Crystal & Method & Remark & Ea (forward, from the last local minimum before the TS) [eV] & Reverse activation energy relative to the adjacent product-side local minimum [eV] \\
\hline
the reaction NHN* → NH* + N* on Ir(100) & non-spin-polarized r2SCAN+rVV10//rev-vdW-DF2 in VASP & the same calculation in rev-vdW-DF2 missed its lab check; these minima needn't be the lowest & 0.561 & 0.767 \\
Ti(CH3)Cl3* → Ti(CH3)Cl2* + Cl* reaction on Al3Ti(110) & non-spin-polarized r2SCAN+rVV10//rev-vdW-DF2 & the same calculation in rev-vdW-DF2 missed its lab check; these minima needn't be the lowest & 0.620 & 0.014 \\
reaction Al(CH3CH(CH2)CH3)F2* → AlF2* + CH3CH(CH2)CH3* on D023-ZrAl3(110) & non-spin-polarized r2SCAN+rVV10//rev-vdW-DF2 in VASP & the same calculation in rev-vdW-DF2 missed its lab check; these minima needn't be the lowest & 0.056 & 0.037 \\
reaction PH2* → PH* + H* on β-Mo2N(001) & non-spin-polarized r2SCAN+rVV10//rev-vdW-DF2 in VASP & the same calculation in rev-vdW-DF2 missed its lab check; these minima needn't be the lowest & 0.028 & 1.176 \\